{"compound": "amorphous HfO2 on amorphous SiO2", "system": "Si atom (bonded to 1 H at 1.49 Å and 3 O at 1.60 to 1.63 Å; bonded to the added H; 1.3 Å into the amorphous SiO2 from the interface) at an O vacancy with added H (charge +1; at the interface) in a stack", "method": "r²SCAN ΔSCF on HSE06 geometries", "remark": "atoms' shifts narrowly missed their lab check; one small model of the interface; the frozen core made Si's shifts 12% too large in test molecules", "ΔEB(Si 2p) relative to the same atom in the defect-free system [eV]": 0.64}
{"compound": "nitrided 4H-SiC/SiO₂ stack with (0001) and (000-1) interfaces", "system": "Si atom (bonded to 3 O at 1.61 to 1.66 Å and 1 Si at 2.48 Å; 1.3 Å from the defect's centre; 4.0 Å into the amorphous SiO2 from the interface at the C face (000-1) of 4H-SiC) at an O vacancy (charge 0; 4.3 Å into the amorphous SiO2 from the interface at the C face (000-1) of 4H-SiC) in a stack", "method": "PBEsol ΔSCF on HSE06 geometries", "remark": "atoms' shifts narrowly missed their lab check; one small model of the interface; the frozen core made Si's shifts 12% too large in test molecules; includes this model's interface dipole", "Si 2p binding energy shift with respect to the average in the interior of defect-free 4H-SiC [eV]": 1.85, "Si 2p core-level shift in the initial-state approximation, relative to the average for atoms inside the 4H-SiC in the absence of the defect [eV]": 0.84, "core-hole screening component of the silicon 2p XPS shift from the mean peak position inside the 4H-SiC without the defect [eV]": 1.01}